Computed values

When V2B3 [Cmcm] is calculated with DFT-PBEsol (remark: not checked against measurements), the electron-phonon coupling constant λ is 0.268, the transport electron-phonon coupling constant λ_tr (along a) is 0.275, the transport electron-phonon coupling constant λ_tr (along b) is 0.279, the transport electron-phonon coupling constant λ_tr (along c) is 0.282 and the logarithmic average phonon energy ω_log is 42.9 meV.

When near-interface regular Ga–O bond, a-Al2O3 on a-InGa3Zn2O8 (1.3 Å into the amorphous Al2O3 from interface 1, total charge 0, reaction: among the atoms of Ga-O + H2, a step that breaks H-H and forms O-H and Al-H) is calculated with r²SCAN+rVV10 (remark: one path at one site in one model; not checked against measurements), the energy of the initial state relative to the neutral site alone and H2 in the gas is 0.90 eV and the energy of the final state relative to the neutral site alone and H2 in the gas is 1.82 eV.